Simulation summary

[DFT-LDA] zirconium nitride, slab cut parallel to the (10-10) plane, thickness ≈ 11 Å: workfunction = 4.21 eV
[DFT-LDA] Sb4Se3Te3 in Cm, sheet, 2 layers (remark: doubtful): ionization energy = 4.93 eV
[GGA-PBE] orthorhombic TiIrO4 (titanium iridium oxide) in Cmmm, no. 65, N-for-O substitution (next to 1 Ir and 2 Ti), site fraction 1/16 (remark: doubtful: it includes the strain energy of another functional's geometry): ΔE_sub = 3.09 eV
[GGA-PBE] ilmenite magnesium metastannate, (11-20) face, 8.0 Å slab: calculated Eg = 1.34 eV; vs experiment: MgSnO3 (phase not stated): optical gap 3.38 eV (film, direct allowed, spray-deposited from 1:1 Mg:Sn solution, annealed at 500 C, Tauc plot)
[r2SCAN meta-GGA] alpha-LiH2N in I-4, neutral N vacancy, 32-atom cell: net μ_spin per cell = 1 μB, maximum site-projected spin moment = 0.074 μB
[SCC-DFTB (tight binding)] beta-tin silicon in I41/amd, no. 141, substitutional Ga, site fraction 1/32: DOS near EF (about ±0.4 eV) = 0.399 states/eV per atom
[PBE+D3(BJ)] tetragonal ordered Ga0.4Al0.6As in I-4m2, no. 119, (1 0 0) face, 6.1 Å slab (remark: doubtful: it includes the strain energy of another functional's geometry): surface energy σ = 0.96 J/m²
[r2SCAN+rVV10] trigonal MoS2Se2Sn in P3m1, no. 156, neutral S on the Mo site (site 1 of 2), calculated in a cell of 36 atoms: avg. 1NN radial relaxation around the defect (+ outward, − inward) = 0.196 Å, maximum host-atom displacement Δr_max = 0.342 Å
[WC] rock-salt TiC in Fm-3m, (001) surface, 8.6 Å film: DOS near EF (about ±0.2 eV) = 0.163 states/eV per atom
[revPBE] strontium fluoride, slab cut parallel to the (111) plane, roughly 10 Å in thickness, outermost F sites occupied by Cl: calculated Eg = 5.82 eV
[GGA-PBEsol] ordered AlTe0.5Se0.5, atomically thin sheet: lattice parameter a = 3.892 Å, out-of-plane distance between the outermost atoms = 5.031 Å
[r2SCAN meta-GGA] tetragonal Mn-Ni-Co-Pd compound MnNiCo2Pd12 in I4/mmm, no. 139: net spin moment = 0.80 μ_B/atom
[PBE+D3(BJ)] trigonal ordered ZrS1.5Se0.5 in P3m1, no. 156: lattice parameter a = 3.662 Å, unit-cell parameter c = 11.60 Å
[PET-MAD-S 1.6 (machine-learned potential)] hexagonal Al-Cu compound AlCu in P-6m2, no. 187, neutral B interstitial defect, 36-atom host supercell, Cu-rich regime: formation energy = 1.71 eV
[DFT-LDA] monoclinic GeIn2O7Si in Cm, no. 8, neutral vacant O site (site 2 of 5), 33-atom simulation cell, with respect to the elemental phases: formation energy = 3.76 eV
[PBE+D3(BJ)] trigonal Hf2ZrSe6 (hafnium zirconium selenide) in P-3m1, no. 164, P-for-Se substitution (site 2 of 3), 4.17% P doping (remark: doubtful): net μ_spin per cell = 0.296 μB, maximum site-projected spin moment = 0.021 μB
[r2SCAN meta-GGA] fluorite-type SrCl2 in Fm-3m, Ag substituting for Sr, 1 in 8: lattice parameter a = 6.943 Å, mean distance between the dopant and its 8 nearest neighbours = 2.935 Å, change in average atomic volume = -2.301 %
[r2SCAN meta-GGA] Al2InGaTe3Se in Immm: density ρ = 5.757 g cm⁻³, mean nearest-neighbour distance = 2.842 Å, lattice parameter a = 5.844 Å, cell parameter along the b axis = 5.906 Å, unit-cell parameter c = 11.70 Å, mean bond length at the In site for 6-fold coordination = 2.951 Å
[r2SCAN+D4] CdI2-type magnesium bromide, Te-for-Br substitution, doped at 1 in 18, biaxially strained by -0.5% in the (0001) plane: calculated largest spacing between adjacent energy levels near the Fermi level = 3.706 eV, calculated HOMO-LUMO gap = 0.000 eV; vs experiment: undoped MgBr2 (P-3m1): band gap 8.2 eV
[DFT-LDA] monoclinic ordered Cs0.5K0.5Cl in C2/m, no. 12: density ρ = 3.541 g cm⁻³, mean nearest-neighbour distance = 3.332 Å, mean bond length at the K site for 8-fold coordination = 3.332 Å, mean bond length at the Cs site for 8-fold coordination = 3.332 Å
[r2SCAN+D3(BJ)+SOC] orthorhombic HfTaNbC3 (hafnium tantalum niobium carbide) in Imm2, no. 44: DOS near EF (about ±0.4 eV) = 0.276 states/eV per atom
[GGA-PBE] boron nitride, Al-for-B substitution in a sheet, site fraction 1/16: calculated largest spacing between adjacent energy levels near the Fermi level = 3.828 eV, calculated HOMO-LUMO gap = 3.828 eV
[DFT-LDA] trigonal CdHgSSe in P3m1, no. 156, neutral interstitial Se, 36-atom simulation cell, with respect to the elemental phases: formation energy = 1.49 eV
[GGA-PBEsol] Cl2CrO2Ti, atomically thin sheet: DOS near EF (about ±0.4 eV) = 0.487 states/eV per atom, spin polarization near EF = 80.21 %, maximum site-projected spin moment = 2.972 μB
[GGA-PBE] monoclinic Al2BIn2P5 in Cm, no. 8, (0 1 0) face, 7.7 Å slab: surface energy σ = 0.59 J/m²
[GGA-PBE] orthorhombic Ta-Nb-W-Al compound Ta2NbWAl12 in Pmmm, no. 47, Zn-for-Al substitution (site 1 of 6), site fraction 1/24: DOS near EF (about ±0.4 eV) = 0.187 states/eV per atom
[PBE0+D3(BJ)-ATM] Bi2GaAlO6 in R3, Ti substituting for Bi (site 1 of 2), 1 in 8 (remark: doubtful): calculated largest spacing between adjacent energy levels near the Fermi level = 3.354 eV
[GGA-PBEsol] monoclinic ordered AlP0.25As0.75 in Cm, no. 8, neutral vacant As site (site 4 of 4), calculated in a cell of 32 atoms (remark: doubtful): net μ_spin per cell = 0.333 μB, maximum site-projected spin moment = 0.107 μB
[r2SCAN meta-GGA] Ag4SeSO8 in F222: density ρ = 5.596 g cm⁻³, mean nearest-neighbour distance = 1.798 Å, lattice parameter a = 5.690 Å, cell parameter along the b axis = 11.02 Å, unit-cell parameter c = 12.69 Å, mean bond length at the S site for 4-fold coordination = 1.486 Å
[GGA-PBE] orthorhombic hafnium silicate in Cmmm, no. 65, (0 1 0) face, 13.1 Å slab: ionization energy = 7.15 eV
[MACE-MPA-0+D3(BJ) (machine-learned potential)] trigonal La2YLuO6 (lanthanum yttrium lutetium oxide) in P3m1, no. 156: lowest ω_opt(Γ) (< 0 if imaginary) = 55.70 cm⁻¹
[DFT-LDA] face-centered cubic barium, (1 1 1) face, 14.3 Å slab: surface energy σ = 0.39 J/m²